compound & space group & case & functional & remark & result \\
\hline
FeRu3Si4 & Im-3m, no. 229 & - & r2SCAN+rVV10 & doubtful: the average over energy may be far from the value at the Fermi level itself, and can even change the other way & electronic density of states near the Fermi level (within about 0.4 eV) 0.187 states/eV per atom \\
Ta8AlGaGe2 & P422 & -2.4% biaxial strain in the (001) plane & hybrid DFT (HSE06) & - & electronic density of states near the Fermi level (within about 0.4 eV) 0.417 states/eV per atom; strain-induced change in total energy 23.34 meV per atom; mean in-plane stress (negative in compression) -8.818 GPa \\